Task: estimate the rev-vdW-DF2 result for the band of the antisymmetric N-H stretch of hydrogen-bonded NH2 bonded to Si (the lower in wavenumber of 2 such; 3 modes per cell) at the reacting site after the step N-MoF5* + NH3 → N-MoF4(NH2)* + HF (earlier: MoF6 binds at N-H and loses F as HF; one surface proton had also moved) on β-Si₃N₄(0001) (NH₂: 6.0 nm⁻², NH: 6.0 nm⁻²) (1.5 nm² cell) (remark: such values missed their lab check in r2SCAN+rVV10; the product may have lower forms).
Answer: intensity-weighted average harmonic wavenumber 3459 cm⁻¹

Task: estimate the PBE0-D3(BJ)//ωB97X-D3(BJ) result for the gas-phase dissociative electron attachment e⁻ + GeMe3(NEtMe) → GeMe3 + NEtMe⁻ (remark: not checked against measurements).
Answer: reaction threshold energy from thermochemistry at 0 K 2.54 eV

Q: What does r2SCAN meta-GGA give for a free-standing (100) slab, 1.02 nm thick, of Al₃Sc (space group Pm-3m) (5 atomic layers, both faces Al-terminated) (remark: this method missed its lab check on elements' work functions)?
A: The work function is 4.39 eV.

Task: estimate the PBE0-D3(BJ) result for the gas-phase reaction BH2(iBu) → BH3 + Me2C=CH2 (remark: not checked against measurements).
Answer: ΔH_rxn at 298 K 134.2 kJ mol⁻¹ and reaction entropy at 298 K and 1 bar 136 J/(mol K)